DFT results

formula; symmetry; theory; result
Cu2Mg3Ca; P6/mmm; DFT (r2SCAN); V/N 20.6 Å^3/atom
KBrO2F2; Cmcm; DFT (r2SCAN); energy separation between the two highest valence bands 0.08 eV
Ba2In3Bi4; Cmce; r2SCAN+rVV10; "first-neighbor distance r(In–Bi) 3.02 Å; first-neighbor distance r(Ba–Bi) 3.68 Å"
BiAgTeO6; P-31c; DFT (r2SCAN); "dip position in the reflection spectrum 610 nm; reflectance R(λ_dip) 10 %"
Fe8MnTa3; R3m; DFT (r2SCAN); "Mn spin moment magnitude (with SOC) 3.63 μB; Fe spin moment magnitude (with SOC) 2.43 μB; total spin magnetic moment with spin-orbit coupling 19.79 μB per formula unit"
Nb2Pd8As; Immm; DFT (r2SCAN); DOS at the Fermi level 0.47 per eV per atom
yttrium diselenide; Immm; r2SCAN+rVV10; "hole mass along the b-axis 0.22 m0; hole effective mass along a 0.49 m0; hole eff. mass (c direction) 2.6 m0"
Cs6PbS4; P63mc; r2SCAN+rVV10; "EFG Vzz (Pb) -5.41 ×10²¹ V/m²; lead electric field gradient (EFG) asymmetry parameter 0.00"